According to CCSD(T)//ωB97X-D3(BJ), the gas-phase ion-pair formation e⁻ + AlMe2(NMe3) → AlMe2⁻ + NMe3⁺ + e⁻ (remark: not checked against measurements) has a thermochemical threshold energy at 0 K of 7.93 eV.